DFT results

Compound; Symmetry; Case; Method; Remark; Result
cubic gallium(III) arsenide; -; C_{Ga} center, charge state +1; PBEsol; -; on-site force constant of C (in any direction) 10.4 eV/Å²
silicon-I; -; C_{i} center, charge-neutral; HSE06; "rough, as its electronic state depends on the k-points; rough, as an atom is too loosely held to be harmonic"; "on-site force constant of C (softest direction) 1.4 eV/Å²; on-site force constant of C (intermediate direction) 30.7 eV/Å²; on-site force constant of C (stiffest direction) 34.0 eV/Å²"
zinc blende aluminium phosphide; F-43m; C_{P} center, charge state -1; HSE06; -; on-site force constant of C (in any direction) 16.2 eV/Å²
alpha-aluminium oxide; R-3c; C_{Al} center, charge state +1, C relaxed off-center; HSE06; -; "on-site force constant of C (softest direction) 24.0 eV/Å²; on-site force constant of C (intermediate direction) 72.4 eV/Å²; on-site force constant of C (stiffest direction) 72.4 eV/Å²"
rock salt magnesia; -; C_{O} center, uncharged, 2 unpaired e⁻; PBEsol; -; "on-site force constant of C (softest direction) 12.7 eV/Å²; on-site force constant of C (intermediate direction) 12.7 eV/Å²; on-site force constant of C (stiffest direction) 15.1 eV/Å²"
wurtzite beryllia; P63mc; C_{Be} center, q = -4, C displaced from the lattice site on relaxation, similar to a vacancy–interstitial complex; PBEsol; -; "on-site force constant of C (softest direction) 18.0 eV/Å²; on-site force constant of C (intermediate direction) 30.9 eV/Å²; on-site force constant of C (stiffest direction) 46.2 eV/Å²"
wurtzite AlN; P63mc; C on Al's site, charge -1, C relaxed off the site; HSE06; -; "on-site force constant of C (softest direction) 19.8 eV/Å²; on-site force constant of C (intermediate direction) 21.6 eV/Å²; on-site force constant of C (stiffest direction) 23.4 eV/Å²"
B3 aluminum arsenide; -; C_{Al} center, charge-neutral, 1 unpaired spin; HSE06; from a small supercell, whose images affect the defect strongly; on-site force constant of C (in any direction) 9.3 eV/Å²
β-gallia; -; C_{Ga} center, Ga_tet site, net charge +1, C off-site in the optimized geometry; r2SCAN; -; "on-site force constant of C (softest direction) 19.7 eV/Å²; on-site force constant of C (intermediate direction) 61.4 eV/Å²; on-site force constant of C (stiffest direction) 66.8 eV/Å²"